Simulation summary

the gas-phase conversion of Si(CH3)4 to Si(CH3)3(OCH2CH3) via protonolysis by CH3CH2OH with release of CH4 was studied in transition-state theory with Eckart tunneling on PW6B95-D3(BJ)//ωB97X-D3(BJ) (remark: the same calculation in ωB97M-V missed its lab check on rates), where its decadic logarithm of the reaction rate constant in cm³ per molecule per second at 100 °C in the high-pressure limit equals -40.6, its decadic logarithm of the reaction rate constant in cm³ per molecule per second at 200 °C in the high-pressure limit equals -35.0, its decadic logarithm of the reaction rate constant in cm³ per molecule per second at 300 °C in the high-pressure limit equals -31.4 and its decadic logarithm of the reaction rate constant in cm³ per molecule per second at 400 °C in the high-pressure limit equals -28.9.
the gas-phase conversion of TiF2I2 to TiF3I via protonolysis by HF with release of HI was studied in transition-state theory with Eckart tunneling on r2SCAN-D4//ωB97X-D3(BJ) (remark: the same calculation in ωB97M-V missed its lab check on rates), where its decadic logarithm of the reaction rate constant in cm³ per molecule per second at 100 °C in the high-pressure limit equals -14.7, its decadic logarithm of the reaction rate constant in cm³ per molecule per second at 200 °C in the high-pressure limit equals -14.4, its decadic logarithm of the reaction rate constant in cm³ per molecule per second at 300 °C in the high-pressure limit equals -14.1 and its decadic logarithm of the reaction rate constant in cm³ per molecule per second at 400 °C in the high-pressure limit equals -13.8.
the silylation channel of the gas-phase MoOF4 + SiH2Cl2 reaction leading to MoO(SiHCl2)F3 + HF was studied in transition-state theory with Eckart tunneling on PBE0-D3(BJ)//ωB97X-D3(BJ) (ωB97X-V for some structures) (remark: not checked against measurements), where its decadic logarithm of the reaction rate constant in cm³ per molecule per second at 100 °C in the high-pressure limit equals -39.1, its decadic logarithm of the reaction rate constant in cm³ per molecule per second at 200 °C in the high-pressure limit equals -33.9, its decadic logarithm of the reaction rate constant in cm³ per molecule per second at 300 °C in the high-pressure limit equals -30.4 and its decadic logarithm of the reaction rate constant in cm³ per molecule per second at 400 °C in the high-pressure limit equals -27.9.
the gas-phase conversion of WCl6 to W(OOH)Cl5 via protonolysis by H2O2 with release of HCl was studied in transition-state theory with Eckart tunneling on r2SCAN-D4//ωB97X-D3(BJ) (ωB97X-V for some structures) (remark: the same calculation in ωB97M-V missed its lab check on rates), where its decadic logarithm of the reaction rate constant in cm³ per molecule per second at 100 °C in the high-pressure limit equals -23.0, its decadic logarithm of the reaction rate constant in cm³ per molecule per second at 200 °C in the high-pressure limit equals -21.0, its decadic logarithm of the reaction rate constant in cm³ per molecule per second at 300 °C in the high-pressure limit equals -19.6 and its decadic logarithm of the reaction rate constant in cm³ per molecule per second at 400 °C in the high-pressure limit equals -18.6.
the gas-phase conversion of SiHI2N(CH3)2 to SiI3N(CH3)2 via protonolysis by HI with release of H2 was studied in transition-state theory with Eckart tunneling on ωB97M-V//ωB97X-D3(BJ) (remark: this method missed its lab check on rates), where its decadic logarithm of the reaction rate constant in cm³ per molecule per second at 100 °C in the high-pressure limit equals -35.3, its decadic logarithm of the reaction rate constant in cm³ per molecule per second at 200 °C in the high-pressure limit equals -30.8, its decadic logarithm of the reaction rate constant in cm³ per molecule per second at 300 °C in the high-pressure limit equals -27.8 and its decadic logarithm of the reaction rate constant in cm³ per molecule per second at 400 °C in the high-pressure limit equals -25.7.
Within transition-state theory with Eckart tunneling on PW6B95-D3(BJ)//ωB97X-D3(BJ), the gas-phase reaction of dicarbonyl(cyclopentadienyl)ethylruthenium with CH3CH2OH to form Ru(CH3CH2O)(C2H5)(CO)2 and cyclopentadiene (remark: the same calculation in ωB97M-V missed its lab check on rates) is found to have a decadic logarithm of the reaction rate constant in cm³ per molecule per second at 100 °C in the high-pressure limit of -33.1, a decadic logarithm of the reaction rate constant in cm³ per molecule per second at 200 °C in the high-pressure limit of -29.3, a decadic logarithm of the reaction rate constant in cm³ per molecule per second at 300 °C in the high-pressure limit of -26.8 and a decadic logarithm of the reaction rate constant in cm³ per molecule per second at 400 °C in the high-pressure limit of -25.1.
the gas-phase conversion of SiCl(NH2)3 to Si(NH2)4 via protonolysis by NH3 with release of HCl was studied in transition-state theory with Eckart tunneling on CCSD(T)//ωB97X-D3(BJ) (remark: the same calculation in ωB97M-V missed its lab check on rates), where its decadic logarithm of the reaction rate constant in cm³ per molecule per second at 100 °C in the high-pressure limit equals -18.9, its decadic logarithm of the reaction rate constant in cm³ per molecule per second at 200 °C in the high-pressure limit equals -17.9, its decadic logarithm of the reaction rate constant in cm³ per molecule per second at 300 °C in the high-pressure limit equals -17.3 and its decadic logarithm of the reaction rate constant in cm³ per molecule per second at 400 °C in the high-pressure limit equals -16.8.
the homogeneous gas reaction SiH3N(CH3)2 + SiHCl → CH3N(CH3)SiH2SiH2Cl (bond insertion) was studied in transition-state theory with Eckart tunneling on CCSD(T)//ωB97X-D3(BJ) (remark: the same calculation in ωB97M-V missed its lab check on rates; overstated, as the saddle lies below the reactants; may be far slower at low pressure), where its decadic logarithm of the reaction rate constant in cm³ per molecule per second at 100 °C in the high-pressure limit equals -12.2, its decadic logarithm of the reaction rate constant in cm³ per molecule per second at 200 °C in the high-pressure limit equals -12.8, its decadic logarithm of the reaction rate constant in cm³ per molecule per second at 300 °C in the high-pressure limit equals -13.1 and its decadic logarithm of the reaction rate constant in cm³ per molecule per second at 400 °C in the high-pressure limit equals -13.4.
the gas-phase ligand exchange Ti(N(CH3)2)3Cp + SiH2Cl2 → Ti(N(CH3)2)2CpCl + SiH2ClN(CH3)2 was studied in transition-state theory with Eckart tunneling on r2SCAN-D4//ωB97X-D3(BJ) (remark: not checked against measurements), where its decadic logarithm of the reaction rate constant in cm³ per molecule per second at 100 °C in the high-pressure limit equals -22.3, its decadic logarithm of the reaction rate constant in cm³ per molecule per second at 200 °C in the high-pressure limit equals -21.3, its decadic logarithm of the reaction rate constant in cm³ per molecule per second at 300 °C in the high-pressure limit equals -20.6 and its decadic logarithm of the reaction rate constant in cm³ per molecule per second at 400 °C in the high-pressure limit equals -20.1.
Within transition-state theory with Eckart tunneling on r2SCAN-D4//ωB97X-D3(BJ), the gas-phase formation of Ta(CH3O)4Cl and Al(CH3O)Cl2 from Ta(CH3O)5 and AlCl3 via ligand exchange (remark: not checked against measurements; in ωB97M-V at 300 °C it's limited by collisions, so only an upper bound; overstated, as the saddle lies below the reactants; the pair may be trapped as a complex) is found to have a decadic logarithm of the reaction rate constant in cm³ per molecule per second at 100 °C in the high-pressure limit of -9.6, a decadic logarithm of the reaction rate constant in cm³ per molecule per second at 200 °C in the high-pressure limit of -9.6, a decadic logarithm of the reaction rate constant in cm³ per molecule per second at 300 °C in the high-pressure limit of -9.6 and a decadic logarithm of the reaction rate constant in cm³ per molecule per second at 400 °C in the high-pressure limit of -9.5.
the homogeneous gas reaction MoO2Br2 + SiHCl → MoO2(SiHBrCl)Br (bond insertion) was studied in transition-state theory with Eckart tunneling on ωB97M-V//ωB97X-D3(BJ) (remark: this method missed its lab check on rates; in ωB97M-V at 300 °C it's limited by collisions, so only an upper bound; overstated, as the saddle lies below the reactants; may be far slower at low pressure), where its decadic logarithm of the reaction rate constant in cm³ per molecule per second at 100 °C in the high-pressure limit equals -9.5, its decadic logarithm of the reaction rate constant in cm³ per molecule per second at 200 °C in the high-pressure limit equals -9.5, its decadic logarithm of the reaction rate constant in cm³ per molecule per second at 300 °C in the high-pressure limit equals -9.4 and its decadic logarithm of the reaction rate constant in cm³ per molecule per second at 400 °C in the high-pressure limit equals -9.4.
Within transition-state theory with Eckart tunneling on ωB97M-V//ωB97X-D3(BJ), the silylation channel of the gas-phase HfI4 + Si2Cl6 reaction leading to Hf(SiCl3)I3 + SiCl3I (remark: not checked against measurements) is found to have a decadic logarithm of the reaction rate constant in cm³ per molecule per second at 100 °C in the high-pressure limit of -41.9, a decadic logarithm of the reaction rate constant in cm³ per molecule per second at 200 °C in the high-pressure limit of -36.4, a decadic logarithm of the reaction rate constant in cm³ per molecule per second at 300 °C in the high-pressure limit of -32.7 and a decadic logarithm of the reaction rate constant in cm³ per molecule per second at 400 °C in the high-pressure limit of -30.2.